- SnPbGe3Si3 (Pm), -2% biaxial strain in the (001) plane: r2SCAN meta-GGA density of electronic states g(E) within roughly 0.2 eV on either side of the Fermi level 0.062 states/eV per atom, E(ε) − E(0) 9.183 meV atom⁻¹, mean in-plane normal stress in the tension-positive convention -2.906 GPa
- CdI2-type silicon disulfide, +1% uniaxial strain along [11-20]: optB88-vdW E(ε) − E(0) 0.971 meV atom⁻¹, uniaxial tensile stress (negative in compression) 1.742 GPa